r2SCAN+SOC gives CaLaZn2As2 (P-3m1) (remark: doubtful: the average over energy may be far from the value at the Fermi level itself, and can even change the other way) a density of states within about 0.2 eV of the Fermi energy of 0.496 states/eV per atom.
DFT-PBEsol predicts that CoPt2Ni (P2/m) (+2.4% equibiaxial strain in (001), other strain components zero) has a density of states within about 0.2 eV of the Fermi energy of 1.322 states/eV per atom, an average Fermi velocity of 2.845 10⁵ m/s, a spin polarisation of the electronic states near the Fermi level of -70.44 %, a max. atomic spin moment ms of 1.971 μB, an E_strain of 26.13 meV/atom and a mean in-plane normal stress in the tension-positive convention of 12.36 GPa.
HISS predicts that CrB-type nickel monoboride has a density of states within about 0.2 eV of the Fermi energy of 0.175 states/eV per atom and an average Fermi velocity of 7.403 10⁵ m/s.
HISS+SOC gives CuPtB2 (I-4m2) (under 4.5 GPa) a density of states within about 0.2 eV of the Fermi energy of 0.195 states/eV per atom and an average Fermi velocity of 9.648 10⁵ m/s.
DFT (LDA) predicts that ordered Sn0.5Si0.125Ge0.375 (Pmm2) (shear strain of +6.75% between the [001] and [100] directions) has a density of states within about 0.2 eV of the Fermi energy of 0.131 states/eV per atom, an E_strain of 13.67 meV/atom and a shearing stress (τ) of 2.332 GPa.
PBEsol+SOC gives ordered LaP0.75Sb0.25 (Cmmm) (in the unit cell of Y4P3Sb) a density of states within about 0.2 eV of the Fermi energy of 0.149 states/eV per atom.
DFT-HSE06 gives Sc2HfIn3 (P4/mmm) a density of states within about 0.2 eV of the Fermi energy of 0.660 states/eV per atom.
HSE12s+SOC predicts that CaLaNb2O6 (R32) has a density of states within about 0.2 eV of the Fermi energy of 0.422 states/eV per atom.
DFT (LDA) predicts that half-Heusler MgCuSb (F-43m) has a density of states within about 0.2 eV of the Fermi energy of 0.140 states/eV per atom.
DFT-HSE06 predicts that beta-tungsten diphosphide (shear strain of +4.5% between the [010] and [100] directions) has a density of states within about 0.2 eV of the Fermi energy of 0.138 states/eV per atom.
DFT-HSE06 gives MgLu3O (Pm-3m) a density of states within about 0.2 eV of the Fermi energy of 0.434 states/eV per atom, a VRH shear modulus G of 53.76 GPa, a VRH-averaged elastic modulus E of 130.4 GPa, an elastic tensor component C11 of 133.5 GPa, an elastic tensor component C12 of 46.60 GPa and an elastic tensor component C44 of 61.99 GPa.
When unstrained Cu (Fm-3m) is measured, the plasma energy is 8.88 eV (Drude fit to measured dielectric function) and the plasma energy is 8.4 eV (300 K, infrared Drude fit). DFT-PBEsol predicts that copper (Cu) (under uniaxial strain of +2% in the [001] direction) has a density of states within about 0.2 eV of the Fermi energy of 0.300 states/eV per atom, an average Fermi velocity of 10.85 10⁵ m/s, an orientationally averaged unscreened plasma frequency of 9.074 eV, a basal-plane Drude plasma energy ħω_p of 9.066 eV, a Drude plasma energy ħω_p along the c axis of 9.091 eV and a ρ0λ averaged over transport directions of 6.524 10⁻¹⁶ Ω m².
DFT-r2SCAN gives Rh5Pt (P4/mmm) a density of states within about 0.2 eV of the Fermi energy of 1.348 states/eV per atom.
DFT-r2SCAN gives SrPtGe3 (I4mm) a density of states within about 0.2 eV of the Fermi energy of 0.316 states/eV per atom.
r2SCAN+SOC predicts that BaAuGa3 (I4mm) has a density of states within about 0.2 eV of the Fermi energy of 0.393 states/eV per atom.
DFT-PBEsol predicts that Zr4InN2S (P-6m2) (in the unit cell of Zr4InC2S) has a density of states within about 0.2 eV of the Fermi energy of 0.409 states/eV per atom.